| formula | space group | system | method | lattice thermal conductivity (κ_xx + κ_yy + κ_zz)/3 at 300 K (r2SCAN, BTE) [W/m-K] | lowest directional κ_L at 300 K (r2SCAN, phonon BTE) [W/m-K] | lattice thermal conductivity anisotropy ratio κ_max/κ_min at 300 K (BTE, r2SCAN) | average relative linewidth ⟨Γ/ω⟩ at 300 K from the r2SCAN phonon Boltzmann equation [%] | fraction of the phonon thermal conductivity carried by interband tunneling at 300 K (r2SCAN BTE) [%] |
|---|---|---|---|---|---|---|---|---|
| AuGaO2 | R-3m, no. 166 | temperature: 300 | Boltzmann equation in r²SCAN | 22.71 | 20.09 | 1.39 | 1.39 | 0.71 |